the aqueous cleavage of the Si-O bond of Si(OH)3-OAl(OH)2(H2O) (a cluster model of a silicate of Al) by HF, 3 further explicit waters, etchant at 1 mol/L, associative path by ωB97M-V/C-PCM//B3LYP-D4 (remark: this method missed its lab check; includes the metal's uptake of water; the metal may hold too few waters; forms with a further bridge, which can be much lower, were left out) => Gibbs energy of the reactant complex relative to the separated reactants (25 °C) -20.3 kJ/mol, Gibbs energy of the first transition state relative to the separated reactants (Si-F forms and 2 H transfers, 25 °C) 49.4 kJ/mol, Gibbs energy of the first intermediate relative to the separated reactants (adduct, 25 °C) 40.5 kJ/mol, Gibbs energy of the second intermediate relative to the separated reactants (adduct, 25 °C) 9.2 kJ/mol, Gibbs energy of the third transition state relative to the separated reactants (H transfer, 25 °C) 26.0 kJ/mol, Gibbs energy of the third intermediate relative to the separated reactants (adduct, 25 °C) 17.4 kJ/mol